Simulation summary

- F⁻ attack on a Si(OSiH3)F2-OSiH3 cluster representing SiO2 with Si–O bond rupture in aqueous medium, etchant 1 mol dm⁻³, 1 additional explicit solvent water, associative mechanism: r2SCAN-D4/SMD//B3LYP-D4 (remark: this method missed its lab check; in ωB97M-V/SMD it lies below a neighboring minimum, so is no barrier from that side; with so few waters the separated reactants lie too high, so the etchant seems too reactive) Gibbs free energy change ΔG on going from the separated reactants to the second TS (Si–O bond formation) at 25 °C -26.9 kJ mol⁻¹
- aqueous cleavage of the Si-As bond of SiH2(OH)-AsH2 (a cluster model of arsenic-doped silicon) by acid hydrolysis with H3O⁺, 3 additional explicit H₂O, etchant at 1 mol L⁻¹, associative reaction path: DLPNO-CCSD(T)/CBS//B3LYP-D4 plus ωB97M-V/SMD solvation (remark: this method missed its lab check; no saddle was found, so a constrained structure stands in for it; in ωB97M-V/SMD it lies below a neighboring minimum, so is no barrier from that side; probably too high, as the hydronium must stay beside the bond) Gibbs free energy change ΔG on going from the separated reactants to the second TS (Si–O bond formation) at 25 °C 66.8 kJ mol⁻¹
- OH⁻ attack on an AlCl2(H2O)-AsH2 cluster representing AlAs with Al–As bond rupture in aqueous medium, 3 more waters included explicitly, 1 mol dm⁻³ etchant, proceeds by hydrolysis: LC-ωPBE-D3(BJ)/SMD//B3LYP-D4 (remark: this method missed its lab check; in ωB97M-V/SMD it lies below a neighboring minimum, so is no barrier from that side; includes the metal's uptake of water; the metal may hold too few waters) ΔG(separated reactants → TS2) at 25 °C (H transfer) -58.9 kJ mol⁻¹
- peroxyacetic acid/HF oxidation of the Ge-Ge bond in Ge(GeH3)2(OH)-GeH3, a cluster model of germanium, in water, 3 more explicit waters, c(etchant) = 1 mol/L, etchant preassembled, oxidation in multiple steps: ωB97M-V/C-PCM//B3LYP-D4 (remark: this method missed its lab check; probably too high, as this functional overestimates saddles with a long O-O bond) G(TS2) − G(separated reactants), 2 Ge–O bonds form, Ge–Ge breaks, O–O breaks, 25 °C 117.1 kJ mol⁻¹
- H3O⁺-assisted cleavage of the Si–O bond by HF in water for the Si(GeH3)3-OH cluster model of SiGe, associative route in 1 M pre-associated etchant with 3 extra explicit solvent waters: PBE0-D3(BJ)/SMD//B3LYP-D4 (remark: this method missed its lab check; no saddle was found, so a constrained structure stands in for it) relative free energy of TS2 at 25 °C (Si-O cleavage, separated reactants taken as zero) 51.2 kJ mol⁻¹
- HCl etching of the Sn-O bond of the Sn(OH)3-OIn(OH)2(H2O) cluster (model of an In, Ga, Zn or Sn oxide, e.g. IGZO or ITO) in water, via initial addition of the incoming ligand to the metal, 1 M etchant as a preformed complex, 3 added explicit waters: ωB97M-V/C-PCM//B3LYP-D4 (remark: this method missed its lab check; includes the metal's uptake of water; the metal may hold too few waters; forms with a further bridge, which can be much lower, were left out) relative free energy of TS2 at 25 °C (Sn-O cleavage, separated reactants taken as zero) -122.6 kJ mol⁻¹, free energy of the product complex with respect to the isolated reactants at 25 °C -129.8 kJ mol⁻¹
- aqueous etching reaction in which HF acts with ethanoic acid to split the Si–N bond of Si(NH2)2(OH)-NHSiH3 (a model cluster for Si3N4), associative route in 1 M pre-associated etchant with 3 extra explicit solvent waters: ωB97M-V/SMD//B3LYP-D4 (remark: this method missed its lab check; in ωB97M-V/SMD it lies below a neighboring minimum, so is no barrier from that side) ΔG(separated reactants → TS2) at 25 °C (H transfer) -56.8 kJ mol⁻¹, relative Gibbs energy of TS4 (hydrogen transfer, 25 °C, separated reactants taken as zero) -67.5 kJ mol⁻¹
- the aqueous cleavage of the Si-H bond of SiH(SiH3)2-H (a cluster model of silicon) by OH⁻, 2 further explicit waters, etchant at 1 mol/L, associative path: LC-ωPBE-D3(BJ)/SMD//B3LYP-D4 (remark: this method missed its lab check; no saddle was found, so a constrained structure stands in for it) relative free energy of TS2 at 25 °C (Si-H cleavage, separated reactants taken as zero) 58.3 kJ mol⁻¹
- HF2⁻ attack on a Si(SiH3)2(OH)-GeH3 cluster representing SiGe with Si–Ge bond rupture in aqueous medium, 3 additional explicit H₂O, etchant at 1 mol L⁻¹, associative reaction path: LC-ωPBE-D3(BJ)/SMD//B3LYP-D4 (remark: this method missed its lab check; no saddle was found, so a constrained structure stands in for it; in ωB97M-V/SMD it lies below a neighboring minimum, so is no barrier from that side) relative free energy of TS2 at 25 °C (Si-Ge cleavage, separated reactants taken as zero) 54.1 kJ mol⁻¹
- water-induced Si–O bond scission in aqueous Si(OSiH3)F2-OSiH3 (a molecular model of SiO2), associative pathway in pure water, 6 extra explicit H2O: LC-ωPBE-D3(BJ)/SMD//B3LYP-D4 (remark: this method missed its lab check; in ωB97M-V/SMD it lies below a neighboring minimum, so is no barrier from that side) Gibbs energy ΔG at 25 °C of transition state 2 (2 hydrogen transfers) referenced to infinitely separated reactants 19.8 kJ mol⁻¹